Simulation summary

Compound & Space group & Case & Method & Remark & Result \\
\hline
wurtzite ZnO & - & Ga(Zn) & HSE & - & shortest Ga–O bond length, q = +1 1.87 Å; Ga off-site displacement, q = +1 0.01 Å \\
LuSi & Cmcm & 0.2 at.% excess Si & PBEsol + dilute-defect thermodynamics & the same calculation in r2SCAN missed its lab check on diffusion in compounds & apparent activation energy for diffusion parallel to c by the Lu vacancy mechanism at 300 °C, formation and migration energies combined 3.24 eV; apparent activation energy for diffusion parallel to c by the Si vacancy mechanism at 300 °C, formation and migration energies combined 4.30 eV; apparent c-axis diffusion activation energy at 300 °C, Lu antisite–vacancy complex mechanism, formation plus migration 11.37 eV; Q_eff for c-axis diffusion via divacancies at 300 °C, E_f + Em 5.01 eV; Q_eff (Lu interstitial, ∥ c, 300 °C), formation plus migration 8.84 eV; Q_eff (Si interstitial, ∥ c, 300 °C), formation plus migration 2.93 eV \\
low-density a-InGaZnO₄ (ρ = 5.53 g/cm³) & - & O atom (bonded to 2 In and 1 Ga; 2.95 Å from the defect) at an O vacancy (charge +2; the missing O was bonded to 1 In, 1 Ga and 2 Zn; nearest metals Ga at 2.4 Å, In at 2.5 Å, Zn at 2.5 Å, Zn at 2.8 Å and Ga at 3.2 Å) & r²SCAN & such values missed their lab check; a learned potential made the glass & ¹⁷O QCC (C_Q) 6.09 MHz; quadrupolar asymmetry parameter ηQ 0.19 \\
bare Ru(0001) & - & reaction [C5H7O2]* + HfCp2Cl2 → Cl* + [C5H7O2]Hf(C5H5)2Cl* (HfCp2Cl2 = dichlorobis(cyclopentadienyl)hafnium) at a full inhibitor layer of acetylacetone (enol) (bound by Hacac → C5H7O2* + ½ H2; 2.5 per nm²), less one molecule per cell,, 1.57 nm² cell & r²SCAN+rVV10 & - & Bader charge on the reacting Ru atom in the transition state 0.07 e; Bader charge on the reacting O atom in the transition state -1.22 e; Bader charge on the reacting Hf atom in the transition state 2.25 e; Bader charge on the reacting Cl atom in the transition state -0.66 e \\
Si(001)-2×1 surface without adsorbates & - & band of the scissor of AsH2 bonded to Si (one mode per cell) at the reacting site after the step AsH3(g) → AsH2* + H* (at neighbouring atoms of two dimers in one row (bare Si and bare Ge)), 2.4 nm² cell & GGA-PBEsol & the product may have lower forms & vibrational frequency in the harmonic approximation 923 1/cm \\
monoclinic (P21/c) ZrO₂ with Gd on 6.25% and Si on 3.12% of cation sites and compensating vacancies on 1.56% of O sites & - & stress-free, one quasi-random Zr29Gd2SiO63 cell & DFT-LDA & - & tr(ε^S)/3 (static, relative) 19.3; minimum principal static dielectric constant (clamped, constant strain) 16.5; intermediate principal clamped static permittivity ε^S 19.5; highest principal static k value at fixed strain 22.1 \\
beta-Ga2O3 & C2/m & Ag on Ga's site, on the Ga site with 6 O neighbours at a mean 2.00 Å, net spin 2 μB at charge 0 and 1 μB at charge -1 & HISS + one-dimensional multiphonon theory with HSE06 coupling & from an extrapolated curve; depends on where the coupling is taken; such values missed their lab check badly, and real capture can be far faster & direct non-radiative multiphonon capture cross-section for electrons at 300 K, defect initially in charge state 0 2.3e-21 cm² \\
amorphous In-Ga-O with In:Ga = 3:1 & - & O atom (neighbours Ga at 1.90 Å (which has 3 O), Ga at 2.14 Å (4 O), In at 2.19 Å (6 O), In at 2.37 Å (6 O); 2.61 Å from the defect) at an O vacancy (charge 0; the missing O was bonded to 1 In and 2 Ga; nearest metals Ga at 1.6 Å, Ga at 1.9 Å, In at 2.0 Å, Ga at 3.2 Å and In at 3.2 Å) & LAK on r²SCAN geometries & such values missed their lab check; a learned potential made the glass & ¹⁷O QCC (C_Q) -2.33 MHz; quadrupolar asymmetry parameter ηQ 0.26 \\
W & Im3̄m, #229 & free-standing (100) nanofilm (thickness 0.48 nm), 3 atomic layers, 300 K, current along [011] & PBEsol + non-self-consistent spin-orbit coupling on rescaled r²SCAN geometries & not checked against measurements; functionals differ widely on its moments; run without spin, though it may be magnetic & ballistic conductance per unit width 9.42 G₀/nm; ballistic conductance per unit cross-sectional area 1.54 ×10¹⁵ S/m²; ratio of ballistic conductance per cross-sectional area to that of the bulk 1.87; fraction of bulk conductivity at the same constant scattering time 0.835 \\
α-cristobalite SiO₂(101) with a single-silanol density of 4.9 nm⁻² & - & band of the bend of OH bonded to Si (the higher in wavenumber of 2 such; one mode per cell) at the reacting site after the step O-HfCl3* + NH3 → O-HfCl2(NH2)* + HCl (earlier: HfCl4 binds at O-H and loses Cl as HCl), 1.6 nm² cell & GGA-PBEsol & such values missed their lab check in r2SCAN+rVV10; the product may have lower forms & vibrational frequency in the harmonic approximation 1192 1/cm \\
NH3 adsorbed on fluorinated hexagonal La2O3(0001), with 15.0 F per nm² & - & coverage 0.83 per nm², intact & ωB97M-V//r²SCAN+rVV10 & not checked against measurements; one of several forms of this termination; the surface is metastable, as it has a lower form & electronic adsorption energy ΔE_ads, exothermic negative -0.93 eV \\
a free-standing (011) film of 12 cation layers cut from polar orthorhombic (Pca21) HfO2 & - & polar axis c, with 1 × (OH⁻ added on the positive face and H⁺ added on the negative face) per 37 Å² cell & r²SCAN+rVV10 & not checked against measurements & percent change in the distance between cation planes 7 and 8 with respect to the bulk (counting from the positively polarized surface) -0.4 %; percent change in the distance between cation planes 8 and 9 with respect to the bulk (counting from the positively polarized surface) 0.8 %; percent change in the distance between cation planes 9 and 10 with respect to the bulk (counting from the positively polarized surface) -1.4 %; percent change in the distance between cation planes 10 and 11 with respect to the bulk (counting from the positively polarized surface) 4.4 %; percent change in the distance between cation planes 11 and 12 with respect to the bulk (counting from the positively polarized surface) -9.6 % \\
P63mc phase of ZnO incorporating 2.6×10²¹ H atoms per cm³ in place of 6.25% of its O atoms & - & periodic array of neutral dopants, at the undoped r2SCAN lattice, site symmetry 3m, no spin-orbit coupling & r²SCAN & the same calculation in HSE06 missed its lab check; another form is close in energy, and other methods may prefer it & Burstein–Moss shift of the undoped host at the same electron concentration in the rigid-band approximation 1.998 eV; optical mass for the same number of electrons added to the frozen bands of the undoped host 0.584 m0; bare plasma frequency ωp of the pristine host under rigid-band n-type doping to the same carrier density 2.50 eV \\
WO₂I⁺ + I + 2e⁻ channel in electron ionization of gaseous WO₂I₂ & - & - & ωB97M-V//ωB97X-D3(BJ) & not checked against measurements & thermodynamic threshold energy at 0 K 12.29 eV \\
Nb₂AlC MAX phase & - & (0001) top surface, current in that plane and perpendicular to [11-20], single crystal with fully diffuse surfaces & r²SCAN + a Boltzmann size-effect model & not checked against measurements; its bulk resistivity comes from a calculation that missed its lab check & electrical resistivity at T = 295 K for a square cross-section interconnect line with 5 nm width 27.9 μΩ-cm; electrical resistivity at T = 295 K for a square cross-section interconnect line with 10 nm width 19.8 μΩ-cm; electrical resistivity at T = 295 K for a square cross-section interconnect line with 20 nm width 15.7 μΩ-cm \\
bare Mo(110) & - & reaction HfCpCl3 → C5H4Cl3Hf* + H* (by C-H scission; HfCpCl3 = trichloro(cyclopentadienyl)hafnium), 1.12 nm² cell, gas at 10 Pa & transition-state theory on r²SCAN+rVV10 & this method missed its lab check on sticking probabilities; a lower path may exist; assumes that the H is carried off; other bonds change too; the adsorbed molecule has a nearly broken bond; with estimated vibrations & log10 of the net turnover frequency in s⁻¹ at 150 °C, neglecting competing reactions 4.1; log10 of the net turnover frequency in s⁻¹ at 250 °C, neglecting competing reactions 4.1; log10 of the net turnover frequency in s⁻¹ at 350 °C, neglecting competing reactions 4.1; log10 of the net turnover frequency in s⁻¹ at 450 °C, neglecting competing reactions 4.0 \\
wurtzite GaN & P6₃mc, #186 & V(Ga)-Mn(Ga) associate, net spin 2 μB at charge -1 and 3 μB at charge -2 & HISS & the spin is unsure; may be a broken-symmetry spin state; such values missed their lab check & relaxation energy in charge state -1, from the equilibrium geometry of charge state -2 0.70 eV; SHR in charge state -1, from the geometry of charge state -2 16; 1D effective phonon energy ħΩ, charge -1, -1/-2 CCD 39 meV; relaxation energy in charge state -2, from the equilibrium geometry of charge state -1 0.74 eV; SHR in charge state -2, from the geometry of charge state -1 16; 1D effective phonon energy ħΩ, charge -2, -1/-2 CCD 41 meV \\
a-Al₂O₃ with a surface OH coverage of 7.2 per nm² & - & reaction Mo(cht)(CO)3 → Mo(cht)(CO)2* + CO (Mo(cht)(CO)3 = tricarbonyl(cycloheptatriene)molybdenum) at a full inhibitor layer of acetic acid (bound by AcOH + OH* → C2H3O2* + H2O; 5.4 per nm²), less one molecule per cell,, 1.11 nm² cell & r²SCAN+rVV10 & a spectator ligand has slipped on or left its metal; one patch of a glass that a learned potential made; the reference layer relaxed to a lower form; the slab has a lower form & r‡(Mo–O) for the reacting atoms 2.66 Å; r‡(Mo–C) for the reacting atoms 2.93 Å \\
the reaction CH2CNH* → CHCNH* + H* on Rh(111) & - & - & optB88-vdW//rev-vdW-DF2 & not checked against measurements & ΔEr (each adsorbed species calculated separately) 0.22 eV \\
the reaction SiH3Br* → SiH3* + Br* on Si-terminated TaSi2(10-12) & - & - & r²SCAN+rVV10//rev-vdW-DF2 & not checked against measurements & ΔEr (each adsorbed species calculated separately) -1.44 eV \\
NiSi & Pnma & (110) surface, outer planes as cut: Ni2/Si/Si/Ni at depths of 0.0/0.5/0.9/1.4 Å, axes: 5.2 × 3.4 × 5.6 Å & optB88-vdW//rev-vdW-DF2 & not checked against measurements & surface formation energy (at mid-range chemical potentials) 2.2 J/m2 \\
β-Si₃N₄ & - & As(Si), charge -1, As relaxed off the site, like an interstitial beside a vacancy, no free-carrier scattering, 1e20 defects/cm³, averaged over directions & PBEsol (partly with r²SCAN force constants) + T-matrix and Boltzmann transport & the same calculation in r2SCAN missed its lab check on dopants that give free carriers; the defect's scattering is probably a little low; may not be converged in the phonon mesh; this method makes the pure crystal's conductivity far too high & thermal conductivity (lattice part, 200 K) 94.2 W/m-K; thermal conductivity (lattice part, 400 K) 54.1 W/m-K; thermal conductivity (lattice part, 600 K) 39.3 W/m-K \\
gas-phase dissociative ionization e⁻ + LuMe3 → LuMe2 + CH3⁺ + 2 e⁻ & - & - & CCSD(T)//ωB97X-D3(BJ) & not checked against measurements & thermodynamic threshold energy at 0 K 12.60 eV \\
antipolar orthorhombic (Pbca) Hf₀.₅Zr₀.₅O₂ doped with 6.25 cat.% Si & - & clamped to the polar phase's (111) plane at -1% biaxial strain, in its own lowest orientation, one quasi-random Hf15Zr15Si2O64 cell & DFT-LDA & not checked against measurements & min(apc, bpc, cpc) 4.946 Å; middle pseudocubic lattice parameter 4.986 Å; longest pseudocubic lattice parameter 5.155 Å \\
Al adatom on Al/Sc-terminated C15 Al2Sc(110) & - & ideal cut, lowest-energy termination & r²SCAN & not checked against measurements; uses lower magnetic states in which it wasn't relaxed; this ideal face wouldn't be stable in equilibrium & attempt frequency ν0 (Vineyard) along [1̄10] 20 THz; magnitude of the imaginary frequency at the saddle point, along [1̄10] 2.1 THz \\
gaseous SiF2Cl2 & - & name: dichlorodifluorosilane & B2GP-PLYP-D3(BJ)//ωB97X-D3(BJ) & not checked against measurements & VDE (anion) 2.78 eV \\
reaction Ru(chd)(CO)3* → Ru(CO)3* + chd* on Ru/Si-terminated CsCl-type RuSi(110) & - & chd: 1,3-cyclohexadiene & harmonic transition-state theory on optB88-vdW//rev-vdW-DF2 & the same calculation in rev-vdW-DF2 missed its lab check on barriers; the path may rise further; only an estimate, as no saddle converged & log10 of the rate constant of the forward reaction in s⁻¹ at 200 °C 8.8; log10 of the rate constant of the forward reaction in s⁻¹ at 300 °C 9.4; log10 of the rate constant of the forward reaction in s⁻¹ at 400 °C 9.8; base-10 logarithm of the per-site reverse rate constant in s⁻¹ at 300 °C and unit coverages -5.5; log10 of the reactive sticking probability at 300 °C -2.0 \\
amorphous In-Ga-O with In:Ga = 1:5 & - & O atom (bonded to 1 In and 2 Ga; 2.70 Å from the defect) at an O vacancy (charge 0; the missing O was bonded to 3 Ga; nearest metals Ga at 1.5 Å, Ga at 1.6 Å, Ga at 2.2 Å, Ga at 3.5 Å and Ga at 3.9 Å) & r²SCAN & such values missed their lab check; a learned potential made the glass & ¹⁷O QCC (C_Q) 5.69 MHz; quadrupolar asymmetry parameter ηQ 0.57 \\
amorphous indium gallium zinc oxide with an atomic ratio of In:Ga:Zn = 1:1:2 & - & In atom (with a share of the trapped electrons; neighbours O at 2.14, 2.14 and 2.29 Å; nearest metal Zn at 2.63 Å; 3.89 Å from the defect) at interstitial H (charge -1; as a hydroxyl; nearest metals Zn at 2.3 Å, Zn at 2.4 Å, In at 2.5 Å, Zn at 2.8 Å and Zn at 3.1 Å) & r²SCAN & such values missed their lab check, which had only other elements; a learned potential made the glass; metals trap two of the electrons, and in HSE06 such forms are almost never as stable as charge +1 & ¹¹⁵In C_Q -282 MHz; quadrupolar asymmetry parameter ηQ 0.79 \\
the reaction Ti(N(CH3)2)2Cl2* + H* → Ti(N(CH3)2)Cl2* + HN(CH3)2* on Si-terminated C54-TiSi2(111) & - & - & RPBE//rev-vdW-DF2 & this method puts whole depositions too far uphill & ΔEr (each adsorbed species calculated separately) -0.29 eV \\
gas-phase dissociative ionization e⁻ + Ti(OMe)3(SMe) → Ti(OMe)2(SMe) + OCH3⁺ (rearranged) + 2 e⁻ & - & - & ωB97M-V//ωB97X-D3(BJ) & not checked against measurements & thermodynamic threshold energy at 0 K 11.07 eV \\
amorphous indium gallium zinc oxide with an atomic ratio of In:Ga:Zn = 1:2:1 & - & O atom (bonded to 2 In and 1 Ga at 1.90 to 2.25 Å), defect-free, quenched sample 3 & r²SCAN with semicore states & such values missed their lab check; a learned potential made the glass & ¹⁷O QCC (C_Q) 4.81 MHz \\